Simulation summary

PBE+D3(BJ) gives a (110) slab of fcc calcium (5.9 Å thick film) a surface energy per unit area of 0.66 J m⁻². LDA predicts that the (010) surface of VW (Cmmm) (8.8 Å film) (remark: doubtful: it includes the strain energy of another functional's geometry) has a surface energy per unit area of 3.24 J m⁻². r²SCAN gives a (11$\bar{2}$0) slab of zirconium carbosulfide MAX phase (5.1 Å thick film) (remark: doubtful: it includes the strain energy of another functional's geometry) a surface energy per unit area of 2.29 J m⁻². LDA predicts that a (010) slab of MoTi (Cmmm, No. 65) (9.3 Å thick film) has a surface energy per unit area of 2.49 J m⁻². r²SCAN gives the (0001) surface of Cu3Sn (P63/mmc) (8.4 Å film) a surface energy per unit area of 1.02 J m⁻². GGA-PBE gives a (001) slab of PtTiSi (Pnma, No. 62) (3.7 Å thick film) a surface energy per unit area of 2.04 J m⁻². GGA-PBEsol predicts that a (100) slab of tantalum(V) oxide (Cmmm, No. 65) (5.8 Å thick film) (remark: doubtful: it includes the strain energy of another functional's geometry) has a surface energy per unit area of 0.75 J m⁻². LDA predicts that a (100) slab of CuAl$_{2}$ (C2/m, No. 12) (8.0 Å thick film) (remark: doubtful: it includes the strain energy of another functional's geometry) has a surface energy per unit area of 1.27 J m⁻². r²SCAN predicts that a (100) slab of RuWO$_{4}$ (Cmmm, No. 65) (6.8 Å thick film) (remark: doubtful: it includes the strain energy of another functional's geometry) has a surface energy per unit area of 1.31 J m⁻². GGA-PBEsol gives the (010) surface of Ca2GaSn (Amm2) (6.8 Å film) a surface energy per unit area of 0.92 J m⁻². SevenNet-l3i5 (machine-learned potential) predicts that a (11$\bar{2}$0) slab of β-cuprous chloride (3.7 Å thick film) has a surface energy per unit area of 0.01 J m⁻². LDA predicts that a (010) slab of WTaO$_{4}$ (Cmmm, No. 65) (14.2 Å thick film) (remark: doubtful: it includes the strain energy of another functional's geometry) has a surface energy per unit area of 1.62 J m⁻². r²SCAN+D3(BJ) gives the (10-10) surface of Li2SnF6 (P-31m) (8.7 Å film) a surface energy per unit area of 0.49 J m⁻². Measurements on Pd (fcc, Fm-3m) find a mean surface energy of 2.1 J/m². GGA-PBE gives a (111) slab of palladium (Fm$\bar{3}$m, No. 225) (20.5 Å thick film) a surface energy per unit area of 1.27 J m⁻². Experiment gives Ni (Fm-3m) a mean surface energy of 1.9 J/m². PET-OMat-S (machine-learned potential) predicts that a (111) slab of nickel (Fm$\bar{3}$m, No. 225) (4.1 Å thick film) has a surface energy per unit area of 2.02 J m⁻². optB86b-vdW gives the (010) surface of HgP4 (P21/c) (15.6 Å film) (remark: doubtful: it includes the strain energy of another functional's geometry) a surface energy per unit area of 0.80 J m⁻². RPBE predicts that the (11-20) surface of TaP (P-6m2) (16.4 Å film) (remark: doubtful: it includes the strain energy of another functional's geometry) has a surface energy per unit area of 2.43 J m⁻². GGA-PBE predicts that a (10$\bar{1}$0) slab of zirconium mononitride (P6$_{3}$/mmc, No. 194) (11.0 Å thick film) (remark: doubtful: it includes the strain energy of another functional's geometry) has a surface energy per unit area of 1.51 J m⁻². GGA-PBEsol gives a (10$\bar{1}$0) slab of tungsten mononitride (P6$_{3}$/mmc, No. 194) (7.3 Å thick film) a surface energy per unit area of 2.35 J m⁻². SevenNet-l3i5 (machine-learned potential) predicts that the (010) surface of Ru3Rh (Pmmn) (8.6 Å film) has a surface energy per unit area of 2.33 J m⁻². MACE-MPA-0 (machine-learned potential) gives a (001) slab of magnesium metagermanate (C2/m, No. 12) (18.7 Å thick film) a surface energy per unit area of 0.64 J m⁻². GGA-PBEsol gives the (11-20) surface of CdZnSe2 (R3m) (8.3 Å film) a surface energy per unit area of 0.32 J m⁻². GGA-PBEsol predicts that a (11$\bar{2}$0) slab of AlGaNAs (P3m1, No. 156) (3.6 Å thick film) (remark: doubtful: it includes the strain energy of another functional's geometry) has a surface energy per unit area of 0.17 J m⁻². SevenNet-l3i5 (machine-learned potential) predicts that a (10$\bar{1}$0) slab of NbScC$_{2}$ (R$\bar{3}$m, No. 166) (3.7 Å thick film) has a surface energy per unit area of 2.40 J m⁻². GGA-PBE gives a (11$\bar{2}$0) slab of Al$_{4}$InSb$_{5}$ (R3m, No. 160) (8.9 Å thick film) a surface energy per unit area of 0.47 J m⁻². LDA gives a (110) slab of Al$_{2}$PdAg (Fm$\bar{3}$m, No. 225) (11.1 Å thick film) (remark: doubtful: it includes the strain energy of another functional's geometry) a surface energy per unit area of 1.22 J m⁻². EAM (force field) predicts that a (110) slab of B2 CoFe (Pm$\bar{3}$m, No. 221) (7.9 Å thick film) has a surface energy per unit area of 1.75 J m⁻². GGA-PBE gives the (0001) surface of ilmenite-type ZnSnO3 (R-3) (14.3 Å film) a surface energy per unit area of 0.34 J m⁻². GGA-PBEsol gives the (010) surface of GaAlS3 (Cm) (5.4 Å film) a surface energy per unit area of 0.35 J m⁻². PBE+D4 predicts that a (110) slab of sodium carbide (I4$_{1}$/acd, No. 142) (7.2 Å thick film) (remark: doubtful: it includes the strain energy of another functional's geometry) has a surface energy per unit area of 0.51 J m⁻². GGA-PBEsol gives the (001) surface of rock-salt MgS (Fm-3m) (12.9 Å film) a surface energy per unit area of 0.50 J m⁻². GGA-PBE predicts that the (11-20) surface of BaSi2 (P6/mmm) (8.1 Å film) (remark: doubtful: it includes the strain energy of another functional's geometry) has a surface energy per unit area of 0.27 J m⁻².